Computed values

| Formula | Symmetry | System | Functional | Remark | Result |
|---|---|---|---|---|---|
| P21/c monoclinic phase of ZrO2 with Ga dopants on 6.25% of cation sites and V co-dopants on 6.25% | - | fully relaxed, single Zr28Ga2V2O64 SQS | PBEsol | not checked against measurements | mean optical permittivity 5.49 |
| bare Cu(111) | - | reaction SiH3(NiPr2) → C6H16NSi* + H* (by C-H scission; SiH3(NiPr2) = (diisopropylamino)silane) at a full inhibitor layer of aniline (bound by aniline → C6H6N* + ½ H2; 5.4 per nm²), less one molecule per cell,, 1.48 nm² cell | optB88-vdW//r²SCAN+rVV10 | not checked against measurements | transition-state energy (relative to the separated reactants) 2.27 eV; activation barrier (from the adsorbed state) 2.85 eV; shift of the transition-state energy by the inhibitor (inhibited less uninhibited surface, each at its best site) 1.85 eV; reaction energy (from the separated reactants to the adsorbed products) 1.93 eV |
| Si(001) 2×1 surface without co-adsorbates | - | reaction GaCl2* → GaCl* + Cl* (decomposition of an adsorbed fragment; the group's Cl moves to a surface Si atom that is three or more bonds from its site, and its Ga atom bonds to a surface Si atom that is two bonds from its site) at the two atoms of one dimer (Si-GaCl2 and Si-Cl), slab model with a 2.36 nm² lateral cell | RPBE//r²SCAN+rVV10 | r2SCAN+rVV10 missed its lab check on barriers; a lower path may exist; a state with two lone dangling bonds may have a lower, spin-polarized form; the reference surface isn't in its lowest form | activation barrier (from an intermediate) 0.05 eV; reverse barrier 0.56 eV |
| CH2NH adsorbed on Ru(10-15) | - | - | RPBE//rev-vdW-DF2 | the same calculation in rev-vdW-DF2 missed its lab check on binding energies | harmonic free energy of adsorption at 10 Pa (200 °C) -0.33 eV; harmonic free energy of adsorption at 10 Pa (300 °C) -0.07 eV; harmonic free energy of adsorption at 10 Pa (400 °C) 0.19 eV |
| densified glassy SiO2 | - | one CO molecule, at one cell's limiting aperture, a ring window of 9 Si and 9 O atoms, centered 2.03 Å from the closest atom of the undeformed glass, nearest contact C–O 2.32 Å | PBE0-D3(BJ) on r²SCAN+rVV10 geometries | not checked against measurements; the glass is a bond-switching model | barrier to permeation (highest point of the easiest path through the glass, relative to the free gas) 1.18 eV; barrier to diffusion (highest point of the easiest path through the glass, relative to the lowest site) 1.48 eV |
| Os | P63/mmc | slip by 1/3[-12-10] on (10-10) | r2SCAN | not checked against measurements | unstable stacking fault energy (relaxed only along the normal) 1580 mJ/m²; fraction of the slip at the energy's maximum (relaxed only along the normal) 0.4; greatest restoring stress (relaxed only along the normal) 23.95 GPa |
| CrB-type NbB | Cmcm | - | PBEsol + Boltzmann transport | the same calculation in r2SCAN missed its lab check | phonon-limited resistivity at 373 K (along a) 15.7 μΩ cm; phonon-limited resistivity at 373 K (along b) 11.1 μΩ cm; phonon-limited resistivity at 373 K (along c) 10.3 μΩ cm; phonon-limited resistivity at 373 K (averaged over directions) 12.0 μΩ cm |
| reaction Mo(N(CH3)2)2* + O* → Mo(CH3NCH2)(N(CH3)2)* + OH* on Mo(110) | - | - | RPBE//rev-vdW-DF2 | - | activation barrier from the separately adsorbed reactants 1.73 eV |
| clean Si0.5Ge0.5(001)-(2×1) surface | - | reaction SiH4(g) → SiH3* + H* (dissociative adsorption) at the two atoms of one dimer (bare Si and bare Si), slab model with a 2.46 nm² lateral cell | transition-state theory on HSE06-D3(BJ)//r²SCAN+rVV10 | r2SCAN+rVV10 missed its lab check on barriers; one random arrangement of the alloy | log10 of the rate of crossing the barrier in s⁻¹ (from the gas at 1 Torr, per free site, 400 °C) 3.6; log10 of the rate of crossing the barrier in s⁻¹ (from the gas at 1 Torr, per free site, 600 °C) 3.5; log10 of the rate of crossing the barrier in s⁻¹ (from the gas at 1 Torr, per free site, 800 °C) 3.5; log10 of the rate of crossing the barrier in s⁻¹ (from the gas at 1 Torr, per free site, 1000 °C) 3.5; log10 of the rate constant of crossing the barrier in s⁻¹ (from the adsorbed state, 400 °C) 8.9; log10 of the rate constant of crossing the barrier in s⁻¹ (from the adsorbed state, 600 °C) 9.7 |
| ferroelectric Pca2_1 Hf0.5Zr0.5O2(111) film sandwiched between Ru(0001) electrodes under short-circuit conditions | - | 6 cation planes thick, ordered alloy, at -1% biaxial strain, hcp Ru strained to fit the film, abrupt single-domain model, polarization counted from cubic fluorite, planes counted from the interface that the polarization points away from | r²SCAN+rVV10 | not checked against measurements | out-of-plane polar cation-anion offset in cation plane 1 0.17 Å; out-of-plane polar cation-anion offset in cation plane 2 0.19 Å; out-of-plane polar cation-anion offset in cation plane 3 0.19 Å; out-of-plane polar cation-anion offset in cation plane 4 0.19 Å; out-of-plane polar cation-anion offset in cation plane 5 0.19 Å; out-of-plane polar cation-anion offset in cation plane 6 0.24 Å |
| (001)-oriented monoclinic HfO2 on amorphous SiO2 | - | mean line of the regular O atoms inside the amorphous SiO2 in a stack | PBEsol ΔSCF on HSE06 geometries | one small model of the interface; includes this model's interface dipole | core-level O 1s binding energy (from the valence band maximum of monoclinic HfO2, calibrated to one measured line) 530.33 eV |
| (10-10) face of AlN whose topmost Al atoms each carry one NH2 and whose topmost N atoms each carry one H | - | band of the symmetric N-C stretch of CH3 bonded to N (mixed with the rock of CH3 bonded to N; 3 modes per cell) at the reacting site after the step N-H* + Hf(NMe2)4 → N-Hf(NMe2)3* + HNMe2, computational cell 0.9 nm² in area | rev-vdW-DF2 | the product may have lower forms | mean length of the stretching bonds 1.453 Å |
| hydroxylated m-ZrO2(-111) at a bridging OH coverage of 4.5 nm⁻² | - | C atom (bonded to 2 C and O) of intact adsorbed hexafluoroacetylacetone (enol), coverage 0.75 × 10¹⁴ cm⁻² | r²SCAN on r²SCAN+rVV10 geometries | at best metastable, as a reacted form is lower; a bond of the surface opens | Bader charge of C (ground state) 0.43 e; Bader charge of C (with the core hole, counting its charge) -0.52 e; adsorbate's gain of Bader electrons with the core hole (which overstates the charge transfer) 0.20 |
| reaction AuBr2(g) + e⁻ → AuBr⁺(g) + Br(g) + 2e⁻ | - | - | r²SCAN-D4//ωB97X-D3(BJ) | not checked against measurements | thermochemical threshold energy at 0 K 12.46 eV |
| reaction Ti(N(CH3)2)3(Cp)* → Ti(N(CH3)2)2(Cp)* + N(CH3)2* on N/Ti-terminated TiN(100) | - | - | harmonic transition-state theory on r²SCAN+rVV10//rev-vdW-DF2 | the same calculation in rev-vdW-DF2 missed its lab check on barriers | log10 of the forward rate constant in s⁻¹ (200 °C) 1.3; log10 of the forward rate constant in s⁻¹ (300 °C) 2.8; log10 of the forward rate constant in s⁻¹ (400 °C) 3.9; log10 of the backward rate constant in s⁻¹ (300 °C, per site at unit coverages) -11.8; log10 of the reaction probability per collision from the gas (300 °C) -7.0 |
| Ir(cyclo[CCHCHCHCH]) adsorbed on Al/Ir-terminated IrAl(110) | - | - | optB88-vdW//rev-vdW-DF2 | the same calculation in rev-vdW-DF2 missed its lab check | formation energy (against Ir(s), CH4(g) and H2(g)) 6.25 eV |